formula	space group	system	method	calculated band gap [eV]
PtCu<sub>5</sub>	#12	-0.5% uniaxial strain along [001]	r2SCAN meta-GGA	0.0